{"formula": "wurtzite AlN with Zn on 8.33% of the cation sites and Zr on 8.33% of the cation sites", "case": "(0001) film at -3% biaxial strain, one quasi-random Al40Zn4Zr4N48 cell, uniform polarization reversal through the layered hexagonal structure", "xc": "HSE06 on r2SCAN+rVV10 geometries", "computed band gap E_g (at the transition state) [eV]": 3.15}
{"formula": "perovskite BaZrO3 with 2 Y for Zr and 1 O vacancy in 8 formula units", "case": "lowest arrangement found, stress-free, space group Pmm2", "xc": "DD-PBE0 on r2SCAN+rVV10 geometries", "remark": "not checked against measurements", "computed band gap E_g [eV]": 4.38}
{"formula": "Mg/Mo-codoped HfO2 in the antipolar Pbca phase, 6.25 cation% Mg and 6.25 cation% Mo", "case": "no applied stress, one SQS realization with cell contents Hf28Mg2Mo2O64", "xc": "r²SCAN", "remark": "not checked against measurements", "computed band gap E_g (counting any defect levels) [eV]": 2.17}
{"formula": "Ruddlesden-Popper Sr5Ti4O13 with 1 Ti replaced by Hf per 2 formula units", "case": "C2 space group, no applied stress", "xc": "DD-PBE0 on r2SCAN+rVV10 geometries", "remark": "not checked against measurements", "computed band gap E_g [eV]": 3.46}
{"formula": "wurtzite Al0.75Sc0.25N with P on 2.08% of the anion sites", "case": "stress-free, one quasi-random Al36Sc12PN47 cell", "xc": "HSE06 on r2SCAN+rVV10 geometries", "remark": "this method missed its lab check", "computed band gap E_g (counting any defect levels) [eV]": 4.04}
{"formula": "Zn/Sn co-doped rocksalt AlN with 8.33% Zn and 8.33% Sn on the cation sites", "case": "no applied stress, one SQS realization with cell contents Al40Zn4Sn4N48", "xc": "HSE06 on r2SCAN+rVV10 geometries", "remark": "this method missed its lab check", "computed band gap E_g (counting any defect levels) [eV]": 4.44}
{"formula": "van der Waals heterobilayer of ZnBr2 (CdI2 structure) on HfSe2, antiparallel, in AbC AcB stacking", "case": "stacking listed bottom to top, anions in uppercase, layers strained to a common in-plane lattice constant", "xc": "HSE06 on r2SCAN+rVV10 geometries", "remark": "not checked against measurements", "computed band gap E_g [eV]": 1.25}
{"formula": "an NbOI2-type monolayer of NbOI2", "case": "at +2% strain along the halogen-bridged axis with the other axis held, relaxed from a polar start", "xc": "HSE06 on r2SCAN+rVV10 geometries", "remark": "not checked against measurements", "computed band gap E_g [eV]": 1.75}
{"formula": "vertically stacked bilayer of ZrSSe over HfSe2 (ZrSSe ordered S-Zr-Se from below) in AbC AbC stacking", "case": "stacking listed bottom to top, anions in uppercase, layers strained to a common in-plane lattice constant", "xc": "HSE06 on r2SCAN+rVV10 geometries", "remark": "not checked against measurements", "computed band gap E_g [eV]": 1.11}
{"formula": "polar Pca2₁ HfO2 with cation-site fractions of 3.12% Mg and 3.12% Mo", "case": "at zero stress, one Hf30MgMoO64 SQS realization, spatially uniform switching, roles of polar and spacer layers exchanged", "xc": "HSE06 on r2SCAN+rVV10 geometries", "remark": "another path to the same state is lower", "computed band gap E_g (at the transition state) [eV]": 3.53}